DFT results

Ca2PdGe (space group Amm2) by r²SCAN -> C11 52.0 GPa, C12 34.5 GPa, C13 48.3 GPa, C22 61.4 GPa, C23 34.0 GPa, C33 85.4 GPa
MoNiIr₂ (space group No. 59) by r²SCAN -> C11 572 GPa, C12 189 GPa, C13 239 GPa, C22 550 GPa, C23 212 GPa, C33 506 GPa